Task: estimate the PET-OMat-S (machine-learned potential) result for tetragonal In₂AsN (P4/mmm) (under 4 GPa pressure) (remark: without LO-TO splitting).
Answer: maximum zone-center phonon frequency (no LO-TO splitting) 258 cm-1

Q: What does PBEsol give for tetragonal Y-Ag-Zn compound YAg₂Zn₂ (I4/mmm) ((110)-plane biaxial strain: +2.4%, cell clamped out of plane) (remark: without LO-TO splitting)?
A: The maximum zone-center phonon frequency (no LO-TO splitting) is 214 cm-1.

Task: estimate the PBEsol result for Be2SnGeAs4 (I-4) (+2% biaxial strain in the (001) plane, other dimensions held) (remark: without LO-TO splitting).
Answer: maximum zone-center phonon frequency (no LO-TO splitting) 520 cm-1

Task: estimate the HSE06 result for tetragonal HfZn₂Si (hafnium zinc silicide) (P4/mmm) (remark: without LO-TO splitting).
Answer: maximum zone-center phonon frequency (no LO-TO splitting) 305 cm-1